Relaxed structures from a DFT study of these cases:
- N on Si's site with added H near the interface of pseudomorphic Si0.75Ge0.25 on Si(001)
- N on Si's site near the interface of pseudomorphic Si0.75Ge0.25 on Si(001)

They can include metastable forms and reference structures, such as a clean host or a free molecule. Learned potentials proposed many of the starting structures, and made any amorphous part.

A periodic cell (Ge30HNSi209, charge -2), relaxed in r2SCAN:
241
Lattice="12.174 0 0 0 12.174 0 0 0 32.9198" pbc="T T T"
Si 7.918 0.594 0.694
Si 11.564 1.848 0.697
Si 3.041 3.025 0.714
Si 6.682 4.28 0.693
Ge 10.345 5.468 0.721
Si 1.831 6.679 0.712
Si 5.473 7.92 0.71
Ge 9.123 9.13 0.719
Ge 0.631 10.303 0.696
Si 4.272 11.559 0.721
Ge 0.016 0.017 2.096
Si 3.662 1.206 2.089
Ge 7.312 2.435 2.092
Si 10.968 3.621 2.114
Si 2.408 4.84 2.065
Si 6.11 6.099 2.06
Si 9.753 7.301 2.127
Si 1.234 8.47 2.115
Si 4.863 9.729 2.095
Si 8.477 10.97 2.098
Ge 4.254 5.478 3.442
Si 7.917 6.692 3.446
Si 1.87 0.594 3.477
Si 5.475 1.78 3.472
Si 9.167 3.012 3.491
Si 0.606 4.258 3.464
Si 11.586 7.878 3.485
Si 3.048 9.118 3.473
Si 6.68 10.334 3.475
Ge 10.314 11.552 3.511
Si 3.619 7.296 4.847
Si 7.309 8.493 4.805
Si 10.984 9.69 4.843
Si 2.477 10.952 4.833
Si 9.725 1.222 4.911
Ge 1.214 2.418 4.877
Ge 4.875 3.607 4.886
Ge 8.539 4.861 4.868
Si 0.007 6.054 4.863
Si 6.095 12.156 4.853
Si 7.895 0.603 6.246
Si 1.831 6.647 6.227
Ge 5.49 7.85 6.213
Ge 9.155 9.044 6.223
Ge 0.639 10.338 6.236
Si 4.271 11.586 6.218
Si 11.543 1.807 6.286
Si 3.038 3.023 6.295
Si 6.714 4.227 6.276
Si 10.391 5.443 6.271
Si 0.021 0.003 7.647
Si 3.664 1.199 7.632
Si 7.313 2.412 7.633
Si 2.439 4.848 7.637
Si 6.09 6.022 7.642
Si 1.218 8.453 7.587
Ge 4.889 9.744 7.611
Ge 8.544 10.928 7.64
Si 10.968 3.631 7.661
Si 9.744 7.218 7.656
Si 1.847 0.606 9.011
Si 5.487 1.822 8.993
Si 9.133 3.005 9.014
Si 0.631 4.239 9.024
Si 4.273 5.407 9.005
Si 7.914 6.614 8.996
Ge 11.594 7.867 9.042
Ge 3.013 9.081 9.002
Si 6.714 10.282 9.028
Si 10.404 11.531 9.018
Si 9.77 1.171 10.347
Si 1.274 2.435 10.391
Si 4.88 3.61 10.404
Si 8.489 4.816 10.382
Si 0.08 6.029 10.447
Ge 3.669 7.218 10.438
Ge 7.296 8.425 10.44
Si 10.97 9.727 10.422
Si 2.373 10.923 10.352
Ge 6.133 12.151 10.363
Si 7.998 0.559 11.739
Ge 10.335 5.484 11.748
Ge 4.227 11.481 11.71
Ge 11.598 1.777 11.76
Si 3.071 3.025 11.801
Si 6.692 4.215 11.792
Si 9.151 9.12 11.783
Si 0.623 10.313 11.786
Si 1.881 6.604 11.887
Si 5.478 7.752 11.887
Si 3.621 1.133 13.073
Si 7.384 2.369 13.058
Si 1.254 8.494 13.145
Si 8.556 10.934 13.148
Ge 10.947 3.64 13.194
Si 9.706 7.309 13.15
Ge 4.89 9.658 13.186
Si 0.036 12.125 13.178
Si 2.55 4.795 13.305
Si 6.048 5.926 13.314
Ge 5.559 1.588 14.337
Si 1.866 0.586 14.518
Si 9.066 3.055 14.537
Si 0.637 4.258 14.529
Si 7.911 6.676 14.529
Ge 11.551 7.941 14.52
Si 6.763 10.287 14.531
Si 10.368 11.556 14.516
Si 3.024 9.107 14.561
Si 4.307 5.334 14.913
H 5.175 2.773 15.2
Ge 9.779 1.243 15.905
Ge 1.404 2.496 15.915
Si 8.33 4.833 15.904
Ge 12.126 6.057 15.94
Si 7.31 8.485 15.908
Si 10.947 9.777 15.924
Si 2.449 10.957 15.906
Si 6.144 12.076 15.886
Si 3.62 7.323 15.96
N 4.676 4.277 16.374
Si 3.323 3.362 17.2
Si 6.32 4.365 17.183
Si 4.279 11.62 17.246
Si 7.894 0.64 17.271
Si 11.654 1.893 17.289
Si 10.202 5.454 17.278
Si 1.793 6.751 17.328
Si 5.454 7.984 17.29
Si 9.114 9.157 17.271
Si 0.607 10.399 17.271
Si 3.729 1.371 18.519
Si 7.176 2.521 18.524
Si 0.013 0.051 18.633
Si 10.928 3.682 18.634
Si 9.712 7.327 18.631
Si 4.859 9.813 18.644
Si 8.508 10.994 18.635
Si 2.424 4.947 18.677
Si 6.045 6.167 18.663
Si 1.196 8.587 18.653
Si 1.873 0.719 19.912
Si 9.048 3.09 19.92
Si 5.478 1.862 20.002
Si 0.581 4.302 19.995
Si 4.24 5.554 20.04
Si 7.895 6.738 20.002
Si 11.542 7.95 19.993
Si 3.036 9.19 20.001
Si 6.691 10.391 20.006
Si 10.344 11.61 19.983
Si 9.69 1.269 21.313
Si 1.208 2.477 21.339
Si 8.501 4.898 21.339
Si 10.94 9.782 21.35
Si 2.445 11.05 21.316
Si 6.083 0.04 21.365
Si 4.857 3.696 21.357
Si 12.164 6.131 21.357
Si 3.634 7.375 21.388
Si 7.289 8.562 21.367
Si 7.907 0.644 22.719
Si 11.537 1.866 22.679
Si 3.029 3.084 22.713
Si 6.685 4.294 22.718
Si 10.332 5.506 22.704
Si 1.809 6.743 22.728
Si 5.471 7.959 22.737
Si 9.122 9.168 22.721
Si 0.61 10.41 22.682
Si 4.253 11.61 22.717
Si 12.15 0.042 24.056
Si 3.639 1.257 24.077
Si 7.295 2.466 24.08
Si 10.947 3.681 24.066
Si 2.423 4.907 24.079
Si 6.079 6.119 24.082
Si 9.729 7.332 24.072
Si 1.206 8.58 24.066
Si 4.858 9.784 24.086
Si 8.512 10.991 24.082
Si 1.808 0.641 25.428
Si 5.469 1.853 25.44
Si 9.126 3.068 25.437
Si 0.599 4.288 25.436
Si 4.253 5.505 25.441
Si 7.909 6.72 25.442
Si 11.558 7.948 25.43
Si 3.033 9.165 25.44
Si 6.688 10.38 25.445
Si 10.342 11.594 25.438
Si 6.077 0.027 26.807
Si 9.733 1.242 26.804
Si 1.208 2.461 26.8
Si 4.862 3.675 26.803
Si 8.515 4.889 26.802
Si 12.167 6.116 26.795
Si 3.642 7.331 26.798
Si 7.299 8.546 26.801
Si 10.947 9.765 26.801
Si 2.421 10.989 26.797
Si 7.907 0.627 28.166
Si 11.562 1.846 28.167
Si 3.039 3.061 28.164
Si 6.69 4.274 28.166
Si 10.344 5.494 28.161
Si 1.821 6.715 28.161
Si 5.473 7.927 28.159
Si 9.125 9.15 28.166
Si 0.603 10.366 28.163
Si 4.249 11.586 28.165
Si 12.173 0.015 29.527
Si 3.647 1.235 29.532
Si 7.296 2.446 29.532
Si 10.953 3.668 29.534
Si 2.432 4.886 29.524
Si 6.075 6.097 29.525
Si 9.73 7.315 29.522
Si 1.215 8.538 29.526
Si 4.865 9.75 29.519
Si 8.516 10.974 29.53
Si 1.826 0.614 30.895
Si 5.474 1.833 30.901
Si 9.124 3.047 30.892
Si 0.615 4.269 30.892
Si 4.255 5.485 30.897
Si 7.902 6.703 30.883
Si 11.562 7.913 30.878
Si 3.051 9.131 30.889
Si 6.688 10.356 30.887
Si 10.349 11.579 30.887
Si 8.494 4.87 32.24
Si 0.018 6.098 32.248
Si 7.275 8.519 32.243
Si 10.952 9.738 32.222
Si 2.472 10.962 32.244
Si 6.086 0 32.262
Si 9.741 1.221 32.261
Si 1.218 2.439 32.257
Si 4.856 3.655 32.265
Si 3.649 7.306 32.268

A periodic cell (Ge30HNSi209, charge -2), relaxed in r2SCAN:
241
Lattice="12.174 0 0 0 12.174 0 0 0 32.9198" pbc="T T T"
Si 7.92 0.591 0.695
Si 11.566 1.846 0.698
Si 3.042 3.024 0.716
Si 6.683 4.278 0.694
Ge 10.347 5.465 0.722
Si 1.832 6.677 0.712
Si 5.475 7.917 0.71
Ge 9.126 9.127 0.718
Ge 0.632 10.302 0.697
Si 4.273 11.557 0.722
Ge 0.02 0.016 2.098
Si 3.667 1.206 2.089
Ge 7.317 2.434 2.092
Si 10.973 3.62 2.116
Si 2.413 4.841 2.065
Si 6.114 6.098 2.061
Si 9.758 7.3 2.128
Si 1.239 8.47 2.115
Si 4.869 9.728 2.094
Si 8.483 10.968 2.097
Ge 4.261 5.478 3.443
Si 7.923 6.691 3.447
Si 1.876 0.593 3.478
Si 5.481 1.778 3.472
Si 9.172 3.01 3.493
Si 0.613 4.259 3.466
Si 11.592 7.878 3.486
Si 3.055 9.117 3.473
Si 6.688 10.331 3.473
Ge 10.319 11.55 3.513
Si 3.629 7.298 4.848
Si 7.317 8.492 4.807
Si 10.992 9.689 4.845
Si 2.486 10.952 4.834
Si 9.732 1.221 4.912
Ge 1.225 2.42 4.877
Ge 4.885 3.607 4.886
Ge 8.548 4.86 4.869
Si 0.017 6.057 4.865
Si 6.107 12.154 4.851
Si 7.902 0.603 6.248
Si 1.842 6.651 6.23
Ge 5.499 7.852 6.217
Ge 9.162 9.046 6.224
Ge 0.649 10.337 6.236
Si 4.285 11.583 6.215
Si 11.554 1.808 6.281
Si 3.05 3.023 6.295
Si 6.724 4.226 6.277
Si 10.402 5.442 6.27
Si 0.034 0.007 7.643
Si 3.687 1.197 7.626
Si 7.322 2.411 7.637
Si 2.454 4.851 7.636
Si 6.099 6.023 7.643
Si 1.237 8.459 7.594
Ge 4.901 9.746 7.616
Ge 8.551 10.928 7.643
Si 10.981 3.63 7.662
Si 9.754 7.218 7.655
Si 1.871 0.597 8.996
Si 5.5 1.821 9.001
Si 9.145 3.005 9.014
Si 0.648 4.234 9.021
Si 4.287 5.405 9.011
Si 7.924 6.615 8.997
Ge 11.606 7.871 9.037
Ge 3.031 9.089 9.02
Si 6.72 10.29 9.037
Si 10.414 11.545 9.011
Si 9.768 1.171 10.354
Si 1.313 2.424 10.369
Si 4.892 3.612 10.414
Si 8.497 4.814 10.379
Si 0.095 6.031 10.437
Ge 3.689 7.217 10.447
Ge 7.305 8.426 10.44
Si 10.989 9.741 10.403
Si 2.405 10.941 10.371
Ge 6.141 12.154 10.381
Ge 11.639 1.756 11.713
Ge 10.348 5.486 11.731
Si 7.991 0.588 11.765
Si 3.09 2.997 11.808
Si 6.715 4.201 11.798
Si 9.167 9.151 11.757
Si 0.637 10.316 11.777
Ge 4.242 11.526 11.758
Si 1.892 6.6 11.886
Si 5.496 7.747 11.906
Si 7.301 2.355 13.116
Ge 11.002 3.621 13.134
Si 9.736 7.342 13.108
Si 1.272 8.498 13.137
Si 8.554 10.946 13.147
Si 3.729 1.188 13.164
Ge 4.904 9.667 13.187
Si 0.055 12.123 13.169
Si 2.559 4.778 13.289
Si 6.056 5.897 13.329
Si 9.131 2.998 14.44
Si 1.893 0.579 14.495
Si 0.646 4.248 14.519
Si 7.933 6.74 14.47
Ge 11.565 7.95 14.509
Si 6.749 10.347 14.542
Si 10.377 11.559 14.506
Ge 5.462 1.987 14.594
Si 3.042 9.093 14.562
Si 4.3 5.258 14.909
Si 8.763 4.933 15.649
Si 6.087 0.021 15.815
Ge 9.76 1.232 15.904
Ge 1.346 2.455 15.902
Ge 0.023 6.078 15.923
Si 3.651 7.287 15.938
Si 7.314 8.515 15.897
Si 10.954 9.781 15.916
Si 2.453 10.951 15.899
H 7.25 4.566 16.313
N 4.521 4.243 16.43
Si 7.85 0.628 17.239
Si 3.204 3.299 17.224
Si 4.286 11.621 17.229
Si 11.62 1.871 17.287
Si 6.036 4.273 17.348
Si 10.323 5.484 17.292
Si 1.84 6.753 17.337
Si 5.46 7.981 17.268
Si 9.119 9.162 17.261
Si 0.609 10.393 17.265
Si 3.69 1.335 18.53
Si 7.135 2.477 18.541
Si 12.17 0.038 18.634
Si 10.919 3.662 18.641
Si 9.707 7.334 18.628
Si 1.191 8.581 18.648
Si 4.851 9.81 18.624
Si 8.493 10.997 18.619
Si 2.386 4.927 18.695
Si 5.994 6.181 18.68
Si 1.847 0.698 19.925
Si 9.017 3.089 19.909
Si 5.437 1.839 20.014
Si 0.552 4.297 20.019
Si 7.88 6.721 19.989
Si 11.534 7.948 19.992
Si 3.03 9.186 19.993
Si 6.678 10.382 19.992
Si 10.323 11.604 19.976
Si 4.201 5.543 20.054
Si 9.673 1.266 21.302
Si 1.193 2.467 21.348
Si 8.483 4.89 21.337
Si 7.276 8.55 21.349
Si 10.924 9.78 21.347
Si 2.43 11.033 21.322
Si 6.061 0.021 21.368
Si 4.839 3.686 21.362
Si 12.139 6.132 21.366
Si 3.606 7.373 21.396
Si 7.89 0.637 22.713
Si 11.516 1.859 22.68
Si 3.014 3.077 22.722
Si 6.668 4.286 22.719
Si 10.311 5.502 22.708
Si 1.786 6.741 22.738
Si 5.457 7.95 22.729
Si 9.106 9.158 22.714
Si 0.593 10.4 22.687
Si 4.236 11.597 22.725
Si 12.136 0.036 24.056
Si 3.628 1.249 24.079
Si 7.283 2.459 24.078
Si 10.933 3.676 24.067
Si 2.409 4.903 24.081
Si 6.066 6.113 24.079
Si 9.712 7.329 24.075
Si 1.187 8.575 24.075
Si 4.846 9.771 24.086
Si 8.5 10.984 24.077
Si 1.795 0.634 25.427
Si 5.459 1.848 25.44
Si 9.114 3.062 25.437
Si 0.585 4.283 25.436
Si 4.242 5.5 25.439
Si 7.894 6.716 25.442
Si 11.54 7.943 25.436
Si 3.021 9.156 25.44
Si 6.677 10.374 25.442
Si 10.329 11.587 25.437
Si 6.069 0.022 26.806
Si 9.724 1.236 26.803
Si 1.199 2.456 26.8
Si 4.854 3.672 26.802
Si 8.506 4.885 26.802
Si 12.156 6.111 26.798
Si 3.633 7.326 26.801
Si 7.289 8.543 26.802
Si 10.935 9.761 26.804
Si 2.413 10.983 26.798
Si 7.899 0.622 28.166
Si 11.554 1.841 28.167
Si 3.031 3.056 28.164
Si 6.681 4.27 28.166
Si 10.334 5.489 28.163
Si 1.813 6.709 28.163
Si 5.465 7.924 28.16
Si 9.115 9.147 28.169
Si 0.596 10.361 28.163
Si 4.242 11.581 28.165
Si 12.169 0.011 29.527
Si 3.643 1.231 29.531
Si 7.291 2.443 29.532
Si 10.949 3.664 29.534
Si 2.427 4.882 29.524
Si 6.071 6.095 29.525
Si 9.725 7.312 29.523
Si 1.212 8.534 29.525
Si 4.861 9.748 29.519
Si 8.511 10.971 29.533
Si 1.823 0.611 30.894
Si 5.471 1.829 30.901
Si 9.121 3.043 30.893
Si 0.611 4.265 30.892
Si 4.252 5.481 30.896
Si 7.899 6.699 30.885
Si 11.559 7.91 30.878
Si 3.048 9.128 30.888
Si 6.685 10.354 30.889
Si 10.347 11.576 30.888
Si 8.495 4.867 32.241
Si 0.017 6.096 32.248
Si 7.275 8.517 32.244
Si 10.954 9.735 32.223
Si 2.473 10.961 32.245
Si 9.742 1.219 32.262
Si 1.219 2.437 32.258
Si 4.856 3.653 32.266
Si 3.65 7.305 32.268
Si 6.086 12.172 32.264

A periodic cell (Ge30HNSi209, charge -1, net moment 1 μB), relaxed in r2SCAN:
241
Lattice="12.174 0 0 0 12.174 0 0 0 32.9198" pbc="T T T"
Si 7.919 0.593 0.694
Si 11.565 1.847 0.698
Si 3.041 3.025 0.715
Si 6.684 4.28 0.694
Ge 10.346 5.468 0.72
Si 1.833 6.678 0.712
Si 5.475 7.919 0.71
Ge 9.124 9.13 0.719
Ge 0.632 10.303 0.696
Si 4.273 11.559 0.721
Ge 0.017 0.017 2.096
Si 3.663 1.206 2.089
Ge 7.313 2.435 2.092
Si 10.969 3.621 2.114
Si 2.409 4.84 2.065
Si 6.111 6.099 2.061
Si 9.755 7.301 2.126
Si 1.235 8.471 2.114
Si 4.866 9.728 2.095
Si 8.478 10.97 2.098
Ge 4.256 5.477 3.442
Si 7.919 6.692 3.446
Si 1.87 0.593 3.478
Si 5.476 1.779 3.472
Si 9.167 3.011 3.492
Si 0.607 4.258 3.464
Si 11.588 7.878 3.484
Si 3.05 9.117 3.472
Si 6.682 10.334 3.475
Ge 10.315 11.552 3.51
Si 3.62 7.296 4.846
Si 7.31 8.492 4.806
Si 10.985 9.69 4.842
Si 2.478 10.951 4.833
Si 9.725 1.221 4.912
Ge 1.215 2.418 4.878
Ge 4.876 3.607 4.886
Ge 8.54 4.861 4.868
Si 0.008 6.055 4.863
Si 6.096 12.156 4.854
Si 7.895 0.603 6.247
Si 1.832 6.647 6.227
Ge 5.491 7.85 6.213
Ge 9.156 9.044 6.223
Ge 0.639 10.337 6.234
Si 4.271 11.585 6.218
Si 11.543 1.806 6.285
Si 3.039 3.023 6.294
Si 6.715 4.226 6.275
Si 10.393 5.442 6.27
Si 0.022 0.002 7.645
Si 3.664 1.198 7.632
Si 7.313 2.412 7.634
Si 2.44 4.848 7.637
Si 6.09 6.023 7.641
Si 1.218 8.454 7.588
Ge 4.89 9.744 7.61
Ge 8.544 10.926 7.639
Si 10.969 3.631 7.661
Si 9.746 7.217 7.656
Si 1.846 0.606 9.01
Si 5.487 1.821 8.993
Si 9.133 3.005 9.014
Si 0.631 4.239 9.024
Si 4.274 5.407 9.006
Si 7.914 6.614 8.996
Ge 11.596 7.866 9.044
Ge 3.014 9.082 9.002
Si 6.714 10.281 9.027
Si 10.405 11.53 9.015
Si 9.772 1.169 10.345
Si 1.272 2.435 10.391
Si 4.879 3.61 10.404
Si 8.49 4.816 10.382
Si 0.081 6.029 10.449
Ge 3.669 7.219 10.437
Ge 7.297 8.425 10.44
Si 10.97 9.727 10.422
Si 2.373 10.924 10.352
Ge 6.132 12.149 10.363
Si 8 0.556 11.735
Ge 10.335 5.483 11.748
Ge 4.228 11.481 11.711
Ge 11.597 1.777 11.759
Si 3.07 3.024 11.801
Si 6.692 4.214 11.79
Si 9.151 9.12 11.783
Si 0.622 10.313 11.786
Si 1.883 6.604 11.888
Si 5.477 7.752 11.885
Si 3.622 1.134 13.075
Si 7.387 2.367 13.053
Si 1.252 8.494 13.145
Si 8.555 10.934 13.147
Ge 10.946 3.64 13.194
Si 9.706 7.309 13.15
Ge 4.889 9.658 13.185
Si 0.036 12.125 13.178
Si 2.549 4.792 13.307
Si 6.048 5.925 13.313
Ge 5.562 1.594 14.333
Si 1.866 0.586 14.518
Si 9.065 3.054 14.536
Si 0.635 4.258 14.53
Si 7.909 6.677 14.53
Ge 11.55 7.941 14.521
Si 6.759 10.291 14.531
Si 10.367 11.556 14.516
Si 3.023 9.107 14.561
Si 4.306 5.333 14.915
H 5.186 2.788 15.186
Ge 9.778 1.243 15.905
Ge 1.401 2.495 15.916
Si 8.329 4.833 15.903
Ge 12.123 6.058 15.941
Si 7.308 8.488 15.908
Si 10.946 9.778 15.925
Si 2.449 10.958 15.906
Si 6.141 12.082 15.884
Si 3.619 7.323 15.96
N 4.671 4.278 16.378
Si 3.319 3.361 17.201
Si 6.317 4.366 17.183
Si 4.278 11.621 17.246
Si 7.892 0.64 17.27
Si 11.652 1.892 17.289
Si 10.201 5.454 17.279
Si 1.791 6.751 17.328
Si 5.452 7.984 17.289
Si 9.114 9.157 17.271
Si 0.606 10.399 17.271
Si 3.728 1.371 18.521
Si 7.173 2.52 18.523
Si 0.012 0.051 18.634
Si 10.927 3.682 18.635
Si 9.711 7.328 18.632
Si 4.859 9.814 18.643
Si 8.508 10.994 18.635
Si 2.422 4.947 18.679
Si 6.043 6.167 18.663
Si 1.194 8.587 18.654
Si 1.871 0.719 19.913
Si 9.045 3.091 19.919
Si 5.476 1.863 20.003
Si 0.578 4.303 19.996
Si 4.238 5.554 20.041
Si 7.894 6.738 20.003
Si 11.541 7.95 19.993
Si 3.035 9.19 20
Si 6.69 10.391 20.006
Si 10.342 11.61 19.983
Si 9.688 1.27 21.312
Si 1.207 2.478 21.339
Si 8.501 4.898 21.34
Si 10.939 9.783 21.349
Si 2.444 11.05 21.316
Si 6.082 0.04 21.365
Si 4.856 3.697 21.358
Si 12.162 6.132 21.358
Si 3.633 7.375 21.388
Si 7.288 8.562 21.366
Si 7.905 0.644 22.719
Si 11.535 1.866 22.678
Si 3.028 3.084 22.714
Si 6.685 4.294 22.719
Si 10.331 5.506 22.706
Si 1.808 6.743 22.728
Si 5.47 7.959 22.736
Si 9.121 9.168 22.72
Si 0.609 10.41 22.682
Si 4.252 11.61 22.717
Si 12.149 0.043 24.056
Si 3.638 1.257 24.077
Si 7.295 2.467 24.081
Si 10.947 3.681 24.067
Si 2.423 4.907 24.079
Si 6.079 6.119 24.083
Si 9.728 7.333 24.072
Si 1.206 8.58 24.067
Si 4.858 9.784 24.086
Si 8.512 10.991 24.083
Si 1.807 0.641 25.428
Si 5.469 1.853 25.44
Si 9.126 3.068 25.438
Si 0.598 4.288 25.436
Si 4.253 5.505 25.441
Si 7.908 6.721 25.442
Si 11.557 7.948 25.431
Si 3.032 9.164 25.44
Si 6.688 10.38 25.446
Si 10.342 11.594 25.439
Si 6.077 0.027 26.807
Si 9.733 1.242 26.805
Si 1.208 2.461 26.801
Si 4.862 3.676 26.803
Si 8.516 4.889 26.802
Si 12.167 6.116 26.796
Si 3.643 7.331 26.798
Si 7.299 8.546 26.802
Si 10.948 9.765 26.801
Si 2.421 10.989 26.797
Si 7.906 0.627 28.166
Si 11.563 1.846 28.168
Si 3.04 3.06 28.164
Si 6.69 4.274 28.166
Si 10.344 5.494 28.161
Si 1.822 6.714 28.161
Si 5.473 7.927 28.159
Si 9.125 9.15 28.166
Si 0.604 10.365 28.163
Si 4.25 11.585 28.165
Si 0 0.015 29.527
Si 3.647 1.234 29.532
Si 7.296 2.446 29.532
Si 10.954 3.668 29.534
Si 2.432 4.886 29.524
Si 6.076 6.098 29.524
Si 9.73 7.315 29.522
Si 1.216 8.538 29.526
Si 4.866 9.75 29.519
Si 8.516 10.974 29.53
Si 1.827 0.614 30.895
Si 5.474 1.832 30.902
Si 9.125 3.047 30.893
Si 0.616 4.269 30.892
Si 4.256 5.484 30.897
Si 7.903 6.702 30.883
Si 11.562 7.913 30.878
Si 3.052 9.13 30.889
Si 6.689 10.356 30.887
Si 10.35 11.578 30.887
Si 8.495 4.869 32.241
Si 0.019 6.098 32.248
Si 7.276 8.518 32.243
Si 10.953 9.738 32.223
Si 2.473 10.962 32.244
Si 6.087 0 32.262
Si 9.742 1.221 32.262
Si 1.219 2.439 32.258
Si 4.857 3.655 32.266
Si 3.65 7.306 32.268
